Calculated properties

rev-vdW-DF2 run on Mo(C6H6)(CO) on Mo(110) (remark: close to its periodic image, so may depend on the cell's size) finished: shortest adsorbate-surface Mo-Mo bond length = 2.43 Å, closest C(ads)–Mo(surf) contact = 2.13 Å, closest O(ads)–Mo(surf) contact = 2.10 Å, r_max(C–C), adsorbate-internal bonds = 1.48 Å, length of the longest Mo-C bond within the adsorbed species = 2.43 Å, internal Mo-H bond length of the adsorbate = 2.09 Å